Within one-shot HSE06 on r²SCAN+rVV10 orbitals and geometries, an unsupported (111) nanosheet of 5 cation layers taken from the cubic P4̄3m polymorph of HfO₂ (clean surface, symmetry-constrained) (remark: not checked against measurements; keeps its phase only while its symmetry is held; the k-mesh can miss a band edge) is found to have an ionization energy (IE) on the side with the higher vacuum energy of 7.84 eV, an ionization energy of the surface with the lower vacuum level of 7.79 eV, a higher-vacuum-level-side electron affinity of 2.16 eV, a depth of the conduction band minimum below the lower of the two surface vacuum levels of 2.11 eV and a calculated VBM–CBM gap (counting any surface states) of 5.68 eV.